| crystal | system | method | shortest centre–ligand Sn–N bond distance [angstrom] | maximum Sn–N distance (central atom to ligand) [angstrom] | N–Sn–N angle [°] |
|---|---|---|---|---|---|
| gaseous Sn(NHMe)(NEtMe)⁻ | doublet, anion of: (ethylmethylamido)(methylamido)tin | ωB97X-D3(BJ) | 2.123 | 2.130 | 91 |